DFT results

[DFT (r2SCAN)] Cs12Ir3VF28 (space group Immm): density = 5.09 g/cm^3, energy relative to the most stable decomposition products = 0 meV atom⁻¹, crystal binding energy relative to isolated atoms = 4.02 eV atom⁻¹